DFT-PBEsol gives CuNiCoTa in Pmmm a transverse sound velocity vt of the polycrystalline aggregate of 1.841 km/s and a Debye temperature (elastic) of 270.3 K. DFT (r2SCAN) predicts that wurtzite Si0.5Ge0.5 in P63mc ((0001) biaxial strain, ε = +1.2%) has an a of 3.950 Å, a c-axis length of 6.434 Å, a ρ_calc of 3.847 g cm⁻³, a mean nearest-neighbor separation of 2.417 Å, a shortest center-to-vertex distance in the Ge coordination polyhedron of 2.417 Å and a longest center-to-vertex distance in the Ge coordination polyhedron of 2.417 Å. DFT (r2SCAN) predicts that ordered Ga0.25Al0.75Sb0.25As0.75 in P3m1 has a theoretical electronic band gap of 0.38 eV. mBJ gives AlCrF6 in R-3 a net magnetic moment μ of 0.38 μB per atom. DFT (r2SCAN) gives Y3ZnN in Pmmm (remark: without LO-TO splitting) a highest optical phonon frequency at Γ of 434 1/cm. PET-MAD-S 1.6 (machine-learned potential) predicts that B5N3P2 in Imm2 has an E_f of -0.58 eV/atom. HISS predicts that ZnPt2Au in I-4m2 has a V/N of 15.4 Å3/atom. DFT-PBEsol gives ordered Ga0.5Al0.5N in P4/mmm (uniaxial strain ∥ [100]: +3%) a V/N of 9.0 Å3/atom.